Computed values

Compound & Symmetry & Theory & Volume per atom [A^3/atom] \\
\hline
TaPt$_{2}$S$_{6}$ & C2/m & r2SCAN+D3(BJ) & 19 \\